DFT results

When Al9 Cu1 Sc2 (space group P4/mmm) is calculated with DFT (r2SCAN), the absorption of a small sphere in water (400 to 700 nm) is 9.5 μm²/μm³ and the absorption of a small sphere in water (700 to 1350 nm) is 2.9 μm²/μm³.